{"compound": "InGaZnO4 with an amorphous structure", "system": "O atom (neighbours Zn at 1.90 Å (which has 5 O), In at 2.04 Å (5 O), In at 2.19 Å (6 O)), defect-free, melt-quenched sample 2, broadened by 1 eV, energy scale aligned to the experimental peak of ZnO", "method": "r2SCAN with a full core hole", "remark": "such values missed their lab check; a learned potential made the glass", "photon energy at which the O K-edge absorption cross section first reaches 0.25 Mb [eV]": 531.04, "spectral centroid Ec of the oxygen K-edge absorption in the range 528 to 548 eV [eV]": 538.39, "energy of the 1st of 3 peaks in the oxygen K-edge X-ray absorption spectrum [eV]": 533.2, "E_peak (O K-edge XAS, 2nd of 3 peaks) [eV]": 537.4, "O K-edge absorption peak energy (3rd of 3 peaks) [eV]": 539.6}